Calculated properties

## Heusler Pd2HfSn (100) surface (space group No. 225), terminated by half a plane of Pd over HfSn
r2SCAN results
γ_surf: 1.7 J/m^2